First-principles data

## bcc W Σ3 (112)[1$\bar{1}$0] coherent twin boundary with Ta at the boundary, substitutional solute on the W site, 2.71 atoms nm⁻²
PBEsol + Landauer transport results
remark: the same calculation in r2SCAN missed its lab check on pure metals' clean boundaries; the solute hardly binds there; the solute's site lies off the boundary plane; may not be converged
added area-specific resistance vs. the undoped boundary: 0.061 fΩ m²
area-specific resistance: 1.02 fΩ m²
average reflection probability R: 48.6 %
Landauer conductance divided by cross-sectional area: 0.4739 ×10¹⁵ S/m²

## Cu at the Σ5 (310)[001] symmetric tilt grain boundary in fcc Ir, substitutional solute on the Ir site, 4.28 atoms nm⁻²
r2SCAN + Landauer transport results
remark: this method missed its lab check on pure metals' clean boundaries; may not be converged
added area-specific resistance vs. the undoped boundary: -0.052 fΩ m²
area-specific resistance: 0.737 fΩ m²
average reflection probability R: 60.1 %
Landauer conductance divided by cross-sectional area: 0.8151 ×10¹⁵ S/m²

## Ni solute at the Σ9 (221)[1$\bar{1}$0] STGB in fcc Rh, substitutional solute on the Rh site, 1.15 atoms nm⁻²
PBEsol + Landauer transport results
remark: the same calculation in r2SCAN missed its lab check on pure metals' clean boundaries; what a magnetic solute adds depends strongly on the functional; the functionals differ on the solute's moment; may not be converged; its magnetic state is unsure
added area-specific resistance vs. the undoped boundary: 0.020 fΩ m²
area-specific resistance: 0.428 fΩ m²
average reflection probability R: 49.0 %
Landauer conductance divided by cross-sectional area: 1.145 ×10¹⁵ S/m²